crystal, symmetry, system, functional, remark, surface energy per unit area [J/m²]
ScRuCoP2(100), I-4m2, 5.7 Å thick layer, HSE06 hybrid DFT, doubtful: it includes the strain energy of another functional's geometry, 2.08
Ag7Al3, Pmm2, "(110) surface, 4.7 Å film", DFT-LDA, doubtful: it includes the strain energy of another functional's geometry, 1.16
BaCaGa(101), P4/nmm, 17.2 Å thick layer, r2SCAN meta-GGA, -, 0.51
NiAs-type cobalt monoantimonide(11-20), -, 5.7 Å thick layer, HSE06 hybrid DFT, doubtful: it includes the strain energy of another functional's geometry, 0.60
Ba2Pt3, Cmce, "(110) surface, 9.7 Å film", PET-OMAD-S (machine-learned potential), -, 0.90
Rb2HOCl(010), P21/m, 8.8 Å thick layer, r2SCAN+rVV10, doubtful: it includes the strain energy of another functional's geometry, 0.34
CaRu4Sn6(001), I-42m, 9.8 Å thick layer, PET-OMAD-S (machine-learned potential), -, 1.49
MgAgCu2, I-4m2, "(100) surface, 9.6 Å film", EAM (force field), -, 0.96